r2SCAN + SOC predicts that CoIn3 (P42/mnm) (crystal structure from r2SCAN) has a product ρλ of resistivity and mean free path (constant mean free path, along a) of 45.6 ×10⁻¹⁶ Ω m², a product ρλ of resistivity and mean free path (constant mean free path, along c) of 37.0 ×10⁻¹⁶ Ω m² and a product ρλ of resistivity and mean free path (constant mean free path, from the conductivity's mean over directions) of 42.3 ×10⁻¹⁶ Ω m².
DFT (r2SCAN) gives TaN (tantalum nitride) (Fm-3m) (tensile axis ∥ [100], all other σ_ij = 0) (remark: in r2SCAN the structure is unstable, or nearly so, even before it's strained) a strain energy (at 12.5% tensile strain) of 173.0 meV/atom, a strain energy (at 13.8% tensile strain) of 194.9 meV/atom and a strain energy (at 15% tensile strain) of 216.0 meV/atom.
optB88-vdW//rev-vdW-DF2 predicts that Sc(CH3C(CH2)CH3)Cl2 on Al/Sc-terminated Al3Sc(111) (remark: the same calculation in rev-vdW-DF2 missed its lab check) has a formation energy (against Sc(s), CH4(g), HCl(g) and H2(g)) of -2.93 eV.
rev-vdW-DF2//r2SCAN+rVV10 gives the reaction H(g) → H(surface) on initially clean Pd(111) after adsorption of 5.1 H atoms per nm² (cell area 0.79 nm²) (remark: r2SCAN+rVV10 missed its lab check; its electronic state is in doubt; r2SCAN+rVV10's magnetism here may be an artefact) a mean reaction energy (from zero up to this coverage) of -2.97 eV.
r2SCAN+rVV10//rev-vdW-DF2 predicts that the reaction Ru(CH3)* + H* → Ru* + CH4* on Ru(0001) (remark: this method puts whole depositions too far uphill) has a reaction energy (each species adsorbed separately) of 0.54 eV.
r2SCAN+rVV10 gives initially clean rutile TiO2(110) with 7.8 O atoms per nm² each replaced by 2 F atoms (cell area 1.15 nm²) (remark: a rebuilt layer, which a real surface needn't reach; sensitive to the slab's thickness) a mean Bader charge (added F bonded to 2 Ti) of -0.70 e and a mean F-Ti bond length (added F bonded to 2 Ti) of 1.994 Å.
DFT (r2SCAN) gives a Zn atom occupying a Sn lattice site (ZnSn) in tetragonal rutile tin dioxide a Bader charge of the Zn atom (defect charge +1) of 1.45 e and a Bader charge of the Zn atom (defect charge -2) of 1.43 e.
RPBE on r2SCAN+rVV10 geometries predicts that an MFM capacitor at V = 0 (film: Pca21 Hf0.5Zr0.5O2 (001), both electrodes: TaN (111) with Ta termination) (8 cation planes thick, ordered alloy, rock-salt TaN strained to fit the film, abrupt single-domain model, polarization counted from cubic fluorite, polarized from bottom to top, with one O vacancy in the outermost layer at the top interface, one per 79 Å², neutral cell) (remark: not checked against measurements; an electrode reconstructed) has a vacancy formation energy (relative to O2 at 0 K, uncorrected) of 3.77 eV.
ωB97M-V//r2SCAN+rVV10 gives the reaction Y(Me2amd)* + 2 F* → Y vacancy + YF2(Me2amd)(g) (Me2amd = N,N'-dimethylacetamidinate) at a top Y atom (originally bonded to 8 F) on YF3 (010) surface (cell area 1.66 nm²) (remark: not checked against measurements) a desorption energy of the etch product of 5.97 eV.
DFT (r2SCAN) gives the (21-32) twin boundary of TiB2 in its AlB2-type structure (remark: not checked against measurements) a work of separation of 3.96 J/m².
HSE06 (relaxed in HSE06) gives a single O2 molecule in an interstitial position in amorphous 1:3 In-Zn oxide (at a site beside a void where it rests at charge -1 as a superoxide ion, with O bonded to Zn at 2.15 Å, Zn at 2.31 Å, and O bonded to Zn at 2.06 Å, Zn at 2.21 Å, Fermi level at the conduction band minimum, against O2 gas) (remark: a learned potential made the glass; not checked against measurements, and a related check on crystals missed; without dispersion; one site in one model) a formation energy (charge -1) of 0.56 eV and a formation energy (charge -2) of 0.26 eV.
ωB97X-D3(BJ) predicts that gaseous SiCl2(OiPr) (name: dichloro(isopropoxo)silicon) has a zero-point energy of 2.807 eV.